DFT results

| crystal | symmetry | case | functional | remark | result |
|---|---|---|---|---|---|
| orthorhombic dicalcium stannate | Imma | N_O, site 8h at 0 0.04 0.25 | r2SCAN with HSE06 band edges | - | ZPL for capture of a valence-band hole (initial charge state -1) 2.31 eV; reorganization energy for hole capture by the q = -1 defect 0.96 eV; average phonon energy for hole capture in charge state -1 53 meV; lower bound on the Huang–Rhys factor S for hole capture in charge state -1 18.1; classical barrier height Eb for nonradiative h⁺ capture at q = -1 0.48 eV; peak emission energy Eem for hole capture at charge -1 (if radiative) 1.35 eV |
| orthorhombic Sr3WN4 | Pmn21 | V_W | r2SCAN with HSE06 band edges | - | ZPL for capture of a valence-band hole (initial charge state 0) 1.70 eV; reorganization energy for hole capture by the q = 0 defect 0.88 eV; peak emission energy Eem for hole capture at charge 0 (if radiative) 0.83 eV; 300 K emission peak width (FWHM) for capture of a VBM hole by the 0 charge state 0.53 eV |
| triclinic ordered Hf0.5Zr0.5O2 | P-1 | V_O, site 2i at 0.43 0.17 0.34 | DD-RSH-CAM | further charges may be stable | ZPL for capture of a valence-band hole (initial charge state +1) 4.31 eV; reorganization energy for hole capture by the q = +1 defect 1.16 eV; average phonon energy for hole capture in charge state +1 53 meV; lower bound on the Huang–Rhys factor S for hole capture in charge state +1 21.8; classical barrier height Eb for nonradiative h⁺ capture at q = +1 2.13 eV; peak emission energy Eem for hole capture at charge +1 (if radiative) 3.15 eV |
| rhombohedral Te4O9 | R-3 | V_Te, site 18f at 0.02 0.28 0.58 | r2SCAN+rVV10 with HSE06 band edges | further charges may be stable | ZPL for capture of a valence-band hole (initial charge state -4) 2.01 eV; reorganization energy for hole capture by the q = -4 defect 0.60 eV; average phonon energy for hole capture in charge state -4 34 meV; lower bound on the Huang–Rhys factor S for hole capture in charge state -4 17.8; classical barrier height Eb for nonradiative h⁺ capture at q = -4 0.83 eV; peak emission energy Eem for hole capture at charge -4 (if radiative) 1.41 eV |
| monoclinic potassium metaphosphate | P21/c | Cl_O, site 4e at 0.27 0.55 0.03 | r2SCAN with HSE06 band edges | - | ZPL for capture of a valence-band hole (initial charge state -1) 3.77 eV; reorganization energy for hole capture by the q = -1 defect 1.68 eV; average phonon energy for hole capture in charge state -1 57 meV; classical barrier height Eb for nonradiative h⁺ capture at q = -1 0.65 eV; peak emission energy Eem for hole capture at charge -1 (if radiative) 2.09 eV; 300 K emission peak width (FWHM) for capture of a VBM hole by the -1 charge state 0.81 eV |
| orthorhombic Mg2(BO3)F | Pnma | O_F | r2SCAN with HSE06 band edges | further charges may be stable | zero-phonon line for electron capture in charge state 0 4.38 eV; E_rel (e⁻ capture at q = 0) 1.65 eV; ⟨ħω⟩ (e⁻ capture, initial q = 0) 67 meV; lower-bound Huang-Rhys factor for capture of an electron by the defect with charge 0 24.5; classical NMP barrier (e⁻ capture, initial charge state 0) 1.12 eV; peak emission energy Eem for electron capture at charge 0 (if radiative) 2.73 eV |
| monoclinic TmMoO4F | C2/m | O_F | r2SCAN with HSE06 band edges | further charges may be stable | ZPL for capture of a valence-band hole (initial charge state -1) 2.93 eV; reorganization energy for hole capture by the q = -1 defect 1.45 eV; average phonon energy for hole capture in charge state -1 40 meV; lower bound on the Huang–Rhys factor S for hole capture in charge state -1 35.9; classical barrier height Eb for nonradiative h⁺ capture at q = -1 0.38 eV; peak emission energy Eem for hole capture at charge -1 (if radiative) 1.48 eV |
| MgB2C2 | Cmce | Sm on Mg's site, site 8f at 0 0.22 0.49 | r2SCAN with HSE06 band edges | - | ZPL for capture of a valence-band hole (initial charge state 0) 1.38 eV; reorganization energy for hole capture by the q = 0 defect 0.17 eV; average phonon energy for hole capture in charge state 0 79 meV; lower bound on the Huang–Rhys factor S for hole capture in charge state 0 2.1; classical barrier height Eb for nonradiative h⁺ capture at q = 0 2.20 eV; peak emission energy Eem for hole capture at charge 0 (if radiative) 1.21 eV |
| monoclinic gallium monotelluride | C2/m | Br_Te, site 4i at 0.04 0 0.33 | r2SCAN+rVV10 with HSE06 band edges | - | ZPL for capture of a valence-band hole (initial charge state -1) 0.85 eV; reorganization energy for hole capture by the q = -1 defect 0.63 eV; average phonon energy for hole capture in charge state -1 8 meV; lower bound on the Huang–Rhys factor S for hole capture in charge state -1 76.0; classical barrier height Eb for nonradiative h⁺ capture at q = -1 0.02 eV |
| orthorhombic ordered GeSe0.5S0.5 | Pmc21 | As_Ge, site 2b at 0.5 0.36 0.25 | r2SCAN+rVV10 with HSE06 band edges | further charges may be stable | ZPL for capture of a valence-band hole (initial charge state -1) 0.89 eV; reorganization energy for hole capture by the q = -1 defect 0.78 eV; average phonon energy for hole capture in charge state -1 6 meV; lower bound on the Huang–Rhys factor S for hole capture in charge state -1 123.0; classical barrier height Eb for nonradiative h⁺ capture at q = -1 0.00 eV |
| triclinic Te2O3F2 | P-1 | V_Te, site 2i at 0.12 0.4 0.22 | r2SCAN+rVV10 with HSE06 band edges | - | zero-phonon line for electron capture in charge state 0 2.50 eV; E_rel (e⁻ capture at q = 0) 1.82 eV; ⟨ħω⟩ (e⁻ capture, initial q = 0) 73 meV; classical NMP barrier (e⁻ capture, initial charge state 0) 0.06 eV |
| MgAl2S4 | R-3m | Be on Al's site | r2SCAN+rVV10 with HSE06 band edges | further charges may be stable | zero-phonon line for electron capture in charge state 0 2.19 eV; E_rel (e⁻ capture at q = 0) 0.56 eV; ⟨ħω⟩ (e⁻ capture, initial q = 0) 44 meV; lower-bound Huang-Rhys factor for capture of an electron by the defect with charge 0 12.7; classical NMP barrier (e⁻ capture, initial charge state 0) 1.20 eV; peak emission energy Eem for electron capture at charge 0 (if radiative) 1.64 eV |
| triclinic Au(SeO3)Cl | P-1 | V_Cl, site 2i at 0.27 0.2 0.43 | r2SCAN+rVV10 with HSE06 band edges | further charges may be stable | zero-phonon line for electron capture in charge state +1 1.85 eV; E_rel (e⁻ capture at q = +1) 0.66 eV; ⟨ħω⟩ (e⁻ capture, initial q = +1) 33 meV; classical NMP barrier (e⁻ capture, initial charge state +1) 0.53 eV; peak emission energy Eem for electron capture at charge +1 (if radiative) 1.19 eV; emission FWHM at 300 K for electron capture in charge state +1 0.46 eV |
| beta-CdP2 | P43212 | P vacancy, site 8b at 0.02 0.02 0.63 | r2SCAN with HSE06 band edges | further charges may be stable | ZPL for capture of a valence-band hole (initial charge state -1) 1.10 eV; reorganization energy for hole capture by the q = -1 defect 0.24 eV; average phonon energy for hole capture in charge state -1 21 meV; classical barrier height Eb for nonradiative h⁺ capture at q = -1 0.77 eV; peak emission energy Eem for hole capture at charge -1 (if radiative) 0.86 eV; 300 K emission peak width (FWHM) for capture of a VBM hole by the -1 charge state 0.27 eV |
| triclinic CsCa(N3)3·H2O | P-1 | V_Cs | r2SCAN with HSE06 band edges | further charges may be stable | zero-phonon line for electron capture in charge state 0 3.85 eV; E_rel (e⁻ capture at q = 0) 0.98 eV; ⟨ħω⟩ (e⁻ capture, initial q = 0) 61 meV; classical NMP barrier (e⁻ capture, initial charge state 0) 2.10 eV; peak emission energy Eem for electron capture at charge 0 (if radiative) 2.87 eV; emission FWHM at 300 K for electron capture in charge state 0 0.63 eV |
| double perovskite Ca2ScSbO6 | - | Si_Sb | r2SCAN with HSE06 band edges | further charges may be stable | zero-phonon line for electron capture in charge state 0 4.18 eV; E_rel (e⁻ capture at q = 0) 1.29 eV; ⟨ħω⟩ (e⁻ capture, initial q = 0) 65 meV; lower-bound Huang-Rhys factor for capture of an electron by the defect with charge 0 19.7; classical NMP barrier (e⁻ capture, initial charge state 0) 1.63 eV; peak emission energy Eem for electron capture at charge 0 (if radiative) 2.89 eV |
| orthorhombic dipotassium tritelluride | Pnma | F_Te, site 4c at 0.24 0.25 0.79 | r2SCAN+rVV10 with HSE06 band edges | - | zero-phonon line for electron capture in charge state 0 0.69 eV; E_rel (e⁻ capture at q = 0) 0.34 eV; ⟨ħω⟩ (e⁻ capture, initial q = 0) 13 meV; lower-bound Huang-Rhys factor for capture of an electron by the defect with charge 0 25.8; classical NMP barrier (e⁻ capture, initial charge state 0) 0.09 eV; peak emission energy Eem for electron capture at charge 0 (if radiative) 0.35 eV |
| rhombohedral RbDyS2 | R-3m | Dy_i | r2SCAN+rVV10 with HSE06 band edges | - | ZPL for capture of a valence-band hole (initial charge state +2) 2.26 eV; reorganization energy for hole capture by the q = +2 defect 0.27 eV; peak emission energy Eem for hole capture at charge +2 (if radiative) 1.99 eV; 300 K emission peak width (FWHM) for capture of a VBM hole by the +2 charge state 0.28 eV |
| orthorhombic Li2MgBr4 | Cmmm | Br_i | r2SCAN with HSE06 band edges | - | ZPL for capture of a valence-band hole (initial charge state -1) 3.05 eV; reorganization energy for hole capture by the q = -1 defect 1.62 eV; average phonon energy for hole capture in charge state -1 16 meV; lower bound on the Huang–Rhys factor S for hole capture in charge state -1 102.2; classical barrier height Eb for nonradiative h⁺ capture at q = -1 0.32 eV; peak emission energy Eem for hole capture at charge -1 (if radiative) 1.43 eV |
| δ′-SrSiO3 | P21/c | interstitial Si | r2SCAN with HSE06 band edges | - | ZPL for capture of a valence-band hole (initial charge state +1) 4.31 eV; reorganization energy for hole capture by the q = +1 defect 1.53 eV; average phonon energy for hole capture in charge state +1 60 meV; classical barrier height Eb for nonradiative h⁺ capture at q = +1 1.27 eV; peak emission energy Eem for hole capture at charge +1 (if radiative) 2.79 eV; 300 K emission peak width (FWHM) for capture of a VBM hole by the +1 charge state 0.79 eV |
| orthorhombic YF3 | Pnma | F vacancy, site 8d at 0.17 0.56 0.88 | DD-RSH-CAM | further charges may be stable | ZPL for capture of a valence-band hole (initial charge state 0) 9.91 eV; reorganization energy for hole capture by the q = 0 defect 1.93 eV; average phonon energy for hole capture in charge state 0 43 meV; lower bound on the Huang–Rhys factor S for hole capture in charge state 0 44.5; classical barrier height Eb for nonradiative h⁺ capture at q = 0 8.22 eV; peak emission energy Eem for hole capture at charge 0 (if radiative) 7.98 eV |
| tetragonal palladium monoselenide | P42/mbc | N_Se, site 8g at 0.4 0.9 0.25 | r2SCAN with HSE06 band edges | - | ZPL for capture of a valence-band hole (initial charge state -1) 0.66 eV; reorganization energy for hole capture by the q = -1 defect 0.07 eV; peak emission energy Eem for hole capture at charge -1 (if radiative) 0.59 eV; 300 K emission peak width (FWHM) for capture of a VBM hole by the -1 charge state 0.14 eV |
| monoclinic Ca2BiF | P21/c | V_F | r2SCAN+rVV10 with HSE06 band edges | - | zero-phonon line for electron capture in charge state +1 1.05 eV; E_rel (e⁻ capture at q = +1) 0.44 eV; ⟨ħω⟩ (e⁻ capture, initial q = +1) 24 meV; lower-bound Huang-Rhys factor for capture of an electron by the defect with charge +1 18.4; classical NMP barrier (e⁻ capture, initial charge state +1) 0.21 eV; peak emission energy Eem for electron capture at charge +1 (if radiative) 0.61 eV |
| tetragonal rutile tin(IV) oxide | - | Cd_Sn | HSE06 | further charges may be stable | zero-phonon line for electron capture in charge state -1 1.53 eV; E_rel (e⁻ capture at q = -1) 0.62 eV; ⟨ħω⟩ (e⁻ capture, initial q = -1) 69 meV; lower-bound Huang-Rhys factor for capture of an electron by the defect with charge -1 9.0; classical NMP barrier (e⁻ capture, initial charge state -1) 0.33 eV; peak emission energy Eem for electron capture at charge -1 (if radiative) 0.90 eV |
| monoclinic RbGaCr2O8 | C2/m | Ni_Ga | r2SCAN with HSE06 band edges | - | zero-phonon line for electron capture in charge state 0 2.01 eV; E_rel (e⁻ capture at q = 0) 0.79 eV; ⟨ħω⟩ (e⁻ capture, initial q = 0) 81 meV; lower-bound Huang-Rhys factor for capture of an electron by the defect with charge 0 9.7; classical NMP barrier (e⁻ capture, initial charge state 0) 0.48 eV; peak emission energy Eem for electron capture at charge 0 (if radiative) 1.22 eV |
| Ba3SrZn2W2O12 | R3m | La on Ba's site, site 3a at 0 0 0.5 | r2SCAN with HSE06 band edges | further charges may be stable | ZPL for capture of a valence-band hole (initial charge state 0) 3.83 eV; reorganization energy for hole capture by the q = 0 defect 0.95 eV; average phonon energy for hole capture in charge state 0 74 meV; lower bound on the Huang–Rhys factor S for hole capture in charge state 0 12.8; classical barrier height Eb for nonradiative h⁺ capture at q = 0 2.19 eV; peak emission energy Eem for hole capture at charge 0 (if radiative) 2.88 eV |
| delafossite copper indium oxide | - | substitutional vanadium impurity at the copper site | r2SCAN with HSE06 band edges | further charges may be stable | zero-phonon line for electron capture in charge state +2 1.17 eV; E_rel (e⁻ capture at q = +2) 0.34 eV; ⟨ħω⟩ (e⁻ capture, initial q = +2) 53 meV; lower-bound Huang-Rhys factor for capture of an electron by the defect with charge +2 6.4; classical NMP barrier (e⁻ capture, initial charge state +2) 0.52 eV; peak emission energy Eem for electron capture at charge +2 (if radiative) 0.84 eV |
| Sn3F8 | P21/c | F vacancy, site 4e at 0.27 0.69 0.46 | r2SCAN+rVV10 with HSE06 band edges | further charges may be stable | zero-phonon line for electron capture in charge state +1 2.44 eV; E_rel (e⁻ capture at q = +1) 1.87 eV; ⟨ħω⟩ (e⁻ capture, initial q = +1) 36 meV; lower-bound Huang-Rhys factor for capture of an electron by the defect with charge +1 52.1; classical NMP barrier (e⁻ capture, initial charge state +1) 0.04 eV |
| tetragonal strontium trisulfide | P-421m | As_S, site 2c at 0 0.5 0.19 | r2SCAN with HSE06 band edges | further charges may be stable | ZPL for capture of a valence-band hole (initial charge state -1) 1.32 eV; reorganization energy for hole capture by the q = -1 defect 0.46 eV; average phonon energy for hole capture in charge state -1 26 meV; lower bound on the Huang–Rhys factor S for hole capture in charge state -1 17.2; classical barrier height Eb for nonradiative h⁺ capture at q = -1 0.41 eV; peak emission energy Eem for hole capture at charge -1 (if radiative) 0.87 eV |
| T-yttrium orthotantalate | I41/a | Cl_O | r2SCAN with HSE06 band edges | further charges may be stable | ZPL for capture of a valence-band hole (initial charge state 0) 4.39 eV; reorganization energy for hole capture by the q = 0 defect 0.91 eV; average phonon energy for hole capture in charge state 0 79 meV; lower bound on the Huang–Rhys factor S for hole capture in charge state 0 11.6; classical barrier height Eb for nonradiative h⁺ capture at q = 0 3.33 eV; peak emission energy Eem for hole capture at charge 0 (if radiative) 3.48 eV |
| orthorhombic Sr2ZnP2 | Ibam | Zn_Sr | r2SCAN+rVV10 with HSE06 band edges | further charges may be stable | ZPL for capture of a valence-band hole (initial charge state -2) 0.86 eV; reorganization energy for hole capture by the q = -2 defect 0.31 eV; average phonon energy for hole capture in charge state -2 23 meV; lower bound on the Huang–Rhys factor S for hole capture in charge state -2 13.3; classical barrier height Eb for nonradiative h⁺ capture at q = -2 0.24 eV; peak emission energy Eem for hole capture at charge -2 (if radiative) 0.55 eV |
| ferroelectric LiTaO3 | R3c | interstitial Cl | r2SCAN with HSE06 band edges | - | zero-phonon line for electron capture in charge state 0 3.12 eV; E_rel (e⁻ capture at q = 0) 1.64 eV; ⟨ħω⟩ (e⁻ capture, initial q = 0) 53 meV; lower-bound Huang-Rhys factor for capture of an electron by the defect with charge 0 30.8; classical NMP barrier (e⁻ capture, initial charge state 0) 0.34 eV; peak emission energy Eem for electron capture at charge 0 (if radiative) 1.48 eV |